At the PBEsol level, Fe substituting for Pd (12-fold site) in Pd7CuP2 (Fmmm) (1 in 21) (remark: doubtful: it relaxed to a cell whose proportions differ from the given one's by over 8%) shows a DOS near EF (about ±0.4 eV) of 0.541 states/eV per atom, a degree of spin polarisation around EF of -15.00 %, a net magnetic moment of the simulation cell (spin only) of 3.227 μB and a maximum site-projected spin moment of 3.100 μB.
At the r2SCAN level, Bi substituting for Sb (BiSb) in Au₇AgIn₂Sb₂ (C2/m) (1-in-4 replacement) shows a DOS near EF (about ±0.4 eV) of 0.396 states/eV per atom.